Simulation summary

DFT (r2SCAN) run on monoclinic TaW₃ [P2/m] finished: elastic stiffness C11 = 435 GPa, elastic stiffness C12 = 216 GPa, elastic stiffness C13 = 214 GPa, elastic stiffness C22 = 464 GPa, elastic stiffness C23 = 200 GPa, elastic stiffness C33 = 466 GPa
r²SCAN+rVV10 run on monoclinic C₉H₁₂O₃S [P2₁] finished: elastic stiffness C11 = 22.4 GPa, elastic stiffness C12 = 8.9 GPa, elastic stiffness C13 = 12.2 GPa, elastic stiffness C22 = 18.1 GPa, elastic stiffness C23 = 9.8 GPa, elastic stiffness C33 = 17.8 GPa
r²SCAN+U+rVV10 run on triclinic Fe₂(NH₃)₁₀OCl₄·8NH₃ [P-1] finished: elastic stiffness C44 = 5.6 GPa, elastic stiffness C55 = 6.3 GPa, elastic stiffness C66 = 7.8 GPa, elastic stiffness C14 = -0.8 GPa, elastic stiffness C15 = -1.6 GPa, elastic stiffness C16 = 3.6 GPa
DFT (r2SCAN) run on monoclinic Sr₃Ga₄Ge₂ [C2/m] finished: elastic stiffness C46 = -8.3 GPa
r²SCAN+rVV10 run on monoclinic ZrSe₂S [P2₁/m] finished: elastic stiffness C44 = 20.2 GPa, elastic stiffness C55 = 14.7 GPa, elastic stiffness C66 = 32.4 GPa, elastic stiffness C15 = -2.4 GPa, elastic stiffness C25 = -0.3 GPa, elastic stiffness C35 = 1.3 GPa
DFT (r2SCAN) run on hexagonal ordered Hf₀.₅Zr₀.₅As [P6₃mc] finished: elastic stiffness C11 = 190 GPa, elastic stiffness C12 = 91.1 GPa, elastic stiffness C13 = 99.0 GPa, elastic stiffness C33 = 220 GPa, elastic stiffness C44 = 118 GPa
DFT (r2SCAN) run on Ca3W3N5 [P-1] finished: elastic stiffness C45 = -1.1 GPa, elastic stiffness C46 = -10.0 GPa, elastic stiffness C56 = -8.4 GPa
r²SCAN+rVV10 run on tetragonal YAgTe₂ [P-42₁m] finished: elastic stiffness C11 = 69.6 GPa, elastic stiffness C12 = 34.1 GPa, elastic stiffness C13 = 38.4 GPa, elastic stiffness C33 = 63.9 GPa, elastic stiffness C44 = 26.9 GPa, elastic stiffness C66 = 38.7 GPa
DFT (r2SCAN) run on tetragonal PtAl₄Ge [P4/mmm] finished: elastic stiffness C11 = 167 GPa, elastic stiffness C12 = 86.1 GPa, elastic stiffness C13 = 82.5 GPa, elastic stiffness C33 = 127 GPa, elastic stiffness C44 = 81.6 GPa, elastic stiffness C66 = 32.9 GPa
DFT (r2SCAN) run on cubic Nb₄Co₂C [Fd-3m] finished: elastic stiffness C11 = 353 GPa, elastic stiffness C12 = 148 GPa, elastic stiffness C44 = 99.1 GPa
r²SCAN+U run on triclinic Ca₂TiWO₆ [P-1] finished: elastic stiffness C44 = 42.3 GPa, elastic stiffness C55 = 50.9 GPa, elastic stiffness C66 = 129 GPa, elastic stiffness C14 = 1.0 GPa, elastic stiffness C15 = -21.2 GPa, elastic stiffness C16 = 5.0 GPa
DFT (r2SCAN) run on triclinic Ag₈Sb₅As₃S₁₆ [P1] finished: elastic stiffness C45 = 0.0 GPa, elastic stiffness C46 = -0.2 GPa, elastic stiffness C56 = -2.0 GPa
DFT (r2SCAN) run on orthorhombic MgAg₄Al [Amm2] finished: elastic stiffness C44 = 53.3 GPa, elastic stiffness C55 = 42.1 GPa, elastic stiffness C66 = 58.5 GPa
r²SCAN+rVV10 run on monoclinic BaP₃ [P2₁/c] finished: elastic stiffness C44 = 40.2 GPa, elastic stiffness C55 = 21.5 GPa, elastic stiffness C66 = 21.8 GPa, elastic stiffness C15 = -1.2 GPa, elastic stiffness C25 = 2.6 GPa, elastic stiffness C35 = 0.7 GPa
DFT (r2SCAN) run on B2 ScZn finished: elastic stiffness C11 = 119 GPa, elastic stiffness C12 = 64.2 GPa, elastic stiffness C44 = 75.5 GPa
r²SCAN+rVV10 run on hexagonal La₃YBi₅ [P6₃/mcm] finished: elastic stiffness C11 = 102 GPa, elastic stiffness C12 = 44.7 GPa, elastic stiffness C13 = 30.9 GPa, elastic stiffness C33 = 101 GPa, elastic stiffness C44 = 26.7 GPa
r²SCAN+U run on monoclinic Mg₃FeAl₁₂Si₄O₂₄(BO₃)₄ [Pm] finished: elastic stiffness C11 = 351 GPa, elastic stiffness C12 = 131 GPa, elastic stiffness C13 = 79.0 GPa, elastic stiffness C22 = 294 GPa, elastic stiffness C23 = 55.5 GPa, elastic stiffness C33 = 250 GPa
DFT (r2SCAN) run on tetragonal LaGaSn₂ [P4/mmm] finished: elastic stiffness C11 = 99.7 GPa, elastic stiffness C12 = 39.5 GPa, elastic stiffness C13 = 42.7 GPa, elastic stiffness C33 = 94.9 GPa, elastic stiffness C44 = 40.9 GPa, elastic stiffness C66 = 43.5 GPa
DFT (r2SCAN) run on orthorhombic BaSrAg₅Al₅ [Amm2] finished: elastic stiffness C44 = 27.7 GPa, elastic stiffness C55 = 46.8 GPa, elastic stiffness C66 = 33.8 GPa
DFT (r2SCAN) run on monoclinic Ca₃Al₂ [C2/c] finished: elastic stiffness C44 = 21.1 GPa, elastic stiffness C55 = 28.7 GPa, elastic stiffness C66 = 21.4 GPa, elastic stiffness C15 = -14.8 GPa, elastic stiffness C25 = 10.2 GPa, elastic stiffness C35 = -2.4 GPa
DFT (r2SCAN) run on La2Ni3ZnGe4 [P-4m2] finished: elastic stiffness C11 = 196 GPa, elastic stiffness C12 = 53.3 GPa, elastic stiffness C13 = 84.9 GPa, elastic stiffness C33 = 170 GPa, elastic stiffness C44 = 72.3 GPa, elastic stiffness C66 = 45.2 GPa
DFT (r2SCAN) run on V2RuPt [Cmmm] finished: elastic stiffness C44 = 178 GPa, elastic stiffness C55 = 141 GPa, elastic stiffness C66 = 145 GPa
r²SCAN+U run on CaNiMoO(PO4)2 [Pnma] finished: elastic stiffness C44 = 22.5 GPa, elastic stiffness C55 = 36.5 GPa, elastic stiffness C66 = 52.0 GPa
DFT (r2SCAN) run on triclinic AgMg(CO₃)₂ [P-1] finished: elastic stiffness C11 = 249 GPa, elastic stiffness C12 = 74.2 GPa, elastic stiffness C13 = 71.4 GPa, elastic stiffness C22 = 162 GPa, elastic stiffness C23 = 55.5 GPa, elastic stiffness C33 = 108 GPa